DFT results

With HSE06+SOC, we obtain for a Ge/Si0.5Ge0.40625Sn0.09375 heterostructure, pseudomorphic on Ge(001) (remark: the electron barrier from the first layer into the second missed its lab check) an electron barrier from the first layer into the second of -0.140 eV.
With HSE06+SOC, we obtain for AlAs0.8125Sb0.1875/In0.5625Al0.4375As on AlAs0.8125Sb0.1875(001) an electron barrier from the first layer into the second of -0.247 eV.
Calculations on an In0.375Ga0.625P0.3125Sb0.6875/Cd0.5Mg0.5Se0.6875Te0.3125 heterostructure, pseudomorphic on InAs(110) with HSE06+SOC (remark: this method failed a lab check: barrier for electrons) yield an electron barrier from the first layer into the second of 0.227 eV.
Calculations on a Ga0.375Al0.625As/Al0.5In0.5P heterostructure, pseudomorphic on GaAs(001) with HSE06+SOC yield an electron barrier from the first layer into the second of -0.147 eV and a hole barrier from the first layer into the second of 0.391 eV.
Calculations on an Al0.625In0.375N/Ga0.8125In0.1875N heterostructure, pseudomorphic on GaN(0001) with HSE06+SOC (remark: the electron barrier from the first layer into the second missed its lab check) yield an electron barrier from the first layer into the second of -0.071 eV.
Calculations on an Al0.5625In0.4375P/Al0.875In0.125As heterostructure, pseudomorphic on AlAs(001) with HSE06+SOC yield an electron barrier from the first layer into the second of 0.024 eV.
Calculations on GaAs/Al0.875Ga0.125P0.75Sb0.25 on GaAs(001) with HSE06+SOC (remark: the electron barrier from the first layer into the second and hole barrier from the first layer into the second missed their lab checks) yield an electron barrier from the first layer into the second of -0.041 eV.
Calculations on a Ge0.9375Si0.0625/Si0.53125Ge0.375Sn0.09375 heterostructure, pseudomorphic on Ge(001) with HSE06+SOC (remark: the electron barrier from the first layer into the second missed its lab check) yield an electron barrier from the first layer into the second of -0.183 eV.
With HSE06+SOC, we obtain for an In0.0625Ga0.9375P0.375Sb0.625/InP heterostructure, pseudomorphic on InP(001) (remark: the electron barrier from the first layer into the second and hole barrier from the first layer into the second missed their lab checks) an electron barrier from the first layer into the second of -0.389 eV.
With HSE06+SOC, we obtain for a GaSb/In0.0625Al0.9375P0.1875Sb0.8125 heterostructure, pseudomorphic on GaSb(110) (remark: the electron barrier from the first layer into the second and hole barrier from the first layer into the second missed their lab checks) an electron barrier from the first layer into the second of 0.312 eV.
Calculations on Zn0.375Cd0.625S0.1875Se0.8125/GaAs0.0625P0.3125Sb0.625 on InP(110) with HSE06+SOC (remark: this method failed a lab check: barrier for electrons) yield an electron barrier from the first layer into the second of 0.537 eV.
Calculations on an In0.4375Al0.5625As0.375P0.625/GaAs heterostructure, pseudomorphic on GaAs(110) with HSE06+SOC yield an electron barrier from the first layer into the second of -0.145 eV.
Calculations on In0.1875Al0.4375Ga0.375As0.375Sb0.625/GaSb on GaSb(110) with HSE06+SOC yield an electron barrier from the first layer into the second of 0.020 eV.
Calculations on a GaAs/In0.25Al0.75As0.25P0.75 heterostructure, pseudomorphic on GaAs(001) with HSE06+SOC yield an electron barrier from the first layer into the second of 0.046 eV.
Calculations on a Ge/GaSb0.4375P0.5625 heterostructure, pseudomorphic on Ge(110) with HSE06+SOC (remark: this method failed a lab check: barrier for electrons) yield an electron barrier from the first layer into the second of 0.285 eV.
With HSE06+SOC, we obtain for an AlSb0.1875P0.8125/Ga0.125Al0.875As heterostructure, pseudomorphic on GaAs(001) (remark: the electron barrier from the first layer into the second and hole barrier from the first layer into the second missed their lab checks) an electron barrier from the first layer into the second of 0.335 eV.